formula & space group & system & functional & result \\
\hline
GaBAs$_2$ & P3m1, #156 & constrained to the GaBP$_2$ lattice & DFT (PBEsol) & bulk modulus K 157 GPa \\
SnTiSe$_4$ & I$\bar{4}$, #82 & - & DFT (PBE) & hole conductivity effective mass (directional harmonic mean) 0.705 m0 \\
Pb$_2$ZrTiO$_6$ & Pmm2, #25 & ε$_{biax}$ = +1% in the (100) plane & GW (G₀W₀@PBE) & computed direct band gap 3.790 eV \\
Zr$_2$Br$_5$Cl$_3$ & P1, #1 & ε$_{biax}$ = -2.4% in the (010) plane & PBE+D3(BJ) & lattice constant a 6.216 Å; cell length b 6.527 Å; c-axis length 7.576 Å; density 3.854 g/cm³; average nearest-neighbor distance 2.485 Å; shortest Cl–X distance (X in the first shell) 2.331 Å \\
AsAl$_2$BN$_4$ & Pm, #6 & ε$_{biax}$ = -0.75% in the (001) plane & DFT (PBE) & electron effective mass m* 0.98 m0 \\
Ag6GaAlF12 & R-3m & - & HSE06@PBE & computed energy gap 2.52 eV \\
Hf$_2$ZrSiO$_8$ & I$\bar{4}$m2, #119 & - & DFT (PBEsol) & electron effective mass m* 0.58 m0 \\
Ga$_3$AlP$_2$Sb$_2$ & P3m1, #156 & - & r2SCAN meta-GGA & density of states within about 0.2 eV of the Fermi energy 0.025 states/eV per atom \\